At the B3LYP level, 1T-platinum(IV) sulfide (space group P-3m1) (using the r2SCAN-rVV10 relaxed structure) (remark: it relaxed far from the starting structure) shows a calculated band gap of 1.63 eV. When it is measured, the band gap is 0.95 eV.
According to DFT-LDA, BaTm2ZnO5 (space group Pnma) has a high-frequency dielectric constant of 4.58.
At the DFT (PBE) level, geikielite (MgTiO3) (space group R-3) (remark: the highest of several in any direction) shows an ωLO(Γ) of 778 cm-1.
At the LC-ωPBE level, Li2WO3(TeO3) (space group P21/c) (at the r2SCAN geometry) shows a calculated band gap of 10.20 eV.